PET-OMat-S+D3(BJ) (machine-learned potential) gives the neutral point defect Sb_{Se} (3-fold site) in Sb2Se2Te (R3m, no. 160) (vs. pure elements, 35 atoms/cell) an E_f of 0.7 eV.
SevenNet-0 (machine-learned potential) predicts that the neutral point defect V_{B} in BaZnBO3F (P-6, no. 174) (vs. pure elements, 28 atoms/cell) has an E_f of 9.1 eV.
MACE-MPA-0 (machine-learned potential) predicts that Sc2TaNbO8 (C2, no. 5) has a G_VRH of 44.21 GPa, a Young's modulus (Voigt–Reuss–Hill average) of 120.4 GPa, a maximum phonon frequency at Γ (simulation cell) of 784.8 cm⁻¹, an excess enthalpy over a mechanical mixture of C2/c ScTaO4 and C2/c ScNbO4 of -0.564 meV atom⁻¹, a νH of 0.362 and a longitudinal acoustic velocity (polycrystalline average) of 5.851 km s⁻¹.
DFT-PBE predicts that NaFeAs (sodium iron arsenide) (P4/nmm, no. 129) has an electronic density of states near the Fermi level (within about 0.4 eV) of 0.638 states/eV per atom.
DFT (LDA) predicts that InGa2AlAs4 (Cm) has a theoretical band-gap energy of 0.5 eV.
r²SCAN+rVV10 gives S substituting for Br in RuBr3 (P63/mcm) (1 in 18) an electronic density of states near the Fermi level (within about 0.4 eV) of 0.574 states/eV per atom.
DFT-PBE gives InGa4Al3Sb6As2 (Pm, no. 6) (remark: doubtful: it includes the strain energy of another functional's geometry) an excess enthalpy over a mechanical mixture of Pm InGa4Al3As8 and Pm InGa4Al3Sb8 of 16.17 meV atom⁻¹.
vdW-DF-cx predicts that the (11-20) surface of MgCdZn2S4 (R3m, no. 160) (9.8 Å thick) has an electron affinity of 3.4 eV.
PET-OMat-S (machine-learned potential) gives HfZrC2 (P4/mmm, no. 123) an average volume per atom of 13 Å^3/atom.
DFT (r2SCAN) predicts that the point defect Co_{Ga} in Ag2GaAlS4 (I-4, no. 82) (site fraction 1/5) has a total spin magnetic moment of the cell of 4 μ_B and a highest spin moment of any atom of 2.493 μ_B.
HSE06@PBE predicts that the neutral point defect Sb_{Bi} (next to 4 Se and 2 Te) in BiSbSeTe2 (P1, no. 1) (calculated in a cell of 30 atoms) has a theoretical max. energy gap near EF of 0.321 eV and a theoretical energy of the lowest unoccupied state relative to the highest occupied state of 0.321 eV.
PBE+D3(BJ) gives the point defect Sb_{W} in NbWSe2Te2 (P-6m2, no. 187) (site fraction 1/4) an a of 3.495 Å, a unit cell dimension c of 13.04 Å, a ⟨dNN⟩ (dopant site, 6-fold coordination) of 2.954 Å and a ΔV/V (per-atom volumes) of 2.940 %.
PBE+D3(BJ) predicts that an isolated sheet of SnCuO2 (P4mm, no. 99) (3L) has an average nearest-neighbor distance of 2.030 Å, a thickness d from the bottommost to the topmost atom of 9.930 Å and a mean spacing of neighbouring layers of 4.202 Å.
PET-OMat-S (machine-learned potential) predicts that the (110) surface of WGeSi (I4mm) (9.2 Å film) has an E_surf of 1.7 J m-2.
DFT-PBE predicts that the (100) surface of MnP-type iridium monosilicide (13.9 Å thick) has an electronic density of states near the Fermi level (within about 0.2 eV) of 0.582 states/eV per atom.
DFT (LDA) gives the point defect B_{C} in Si2CO6 (C2, no. 5) (site fraction 1/4) (remark: doubtful) a total spin magnetic moment of the cell of 0.930 μ_B.